r2SCAN+rVV10 predicts that the reaction Si-O + HBr → Si-Br + H-O of one molecule with one Si-O bond in amorphous SiO2 with one OH group to six Si (modelled as Si36O75H6) (at one 1.64 Å bond picked for a low transition state, with the attacked Si bonded to 4 O, and the leaving O to 2 Si at an angle of 125° to the bond) (remark: barely checked against measurements; the glass is a bond-switching model; probably about 0.2 eV too low, to judge by coupled cluster on molecules; the highest of 2 saddles; a higher saddle may lie on the way) has a transition-state energy relative to the gas-phase molecule and pristine glass of 0.63 eV and an E_TS − E(lowest state of the molecule beside the bond) of 1.13 eV.
r2SCAN+rVV10 predicts that EtSH adsorbed on bare anatase TiO2(001) (non-dissociative adsorption, θ = 0.78 nm⁻²) (remark: the real surface's reconstruction is left out; the surface is metastable, as it has a lower form; at best metastable, as a reacted form is lower in r2SCAN+rVV10; a bond of the surface opens) has a net charge of the adsorbed species by Bader partitioning of 0.13 e and a vacuum energy level shift on adsorption of -0.28 eV.
BEEF-vdW on rev-vdW-DF2 geometries predicts that an ordered monolayer of the thiol C10H5F17S (R-SH → RS* + ½ H2, R = 1H,1H,2H,2H-perfluorodecyl) on bare CoSi2(111), ending in a Si-Co-Si trilayer (2.34 molecules/nm², 2 per cell) (remark: this kind of calculation missed its lab check; such changes were mostly too negative) has a Φ_coated − Φ_uncoated of -0.28 eV.
ωB97M-V/SMD//B3LYP-D4 predicts that the wet-etch scission of the Si-N bond in the silicon oxynitride cluster Si(OSiH₃)₂(NH₂)-NHSiH₃ by 2 × HF (3 more waters included explicitly, 1 mol dm⁻³ etchant with its components already associated, proceeds associatively) (remark: this method missed its lab check) has a ΔG of the product complex vs. separated reactants (25 °C) of -58.3 kJ mol⁻¹.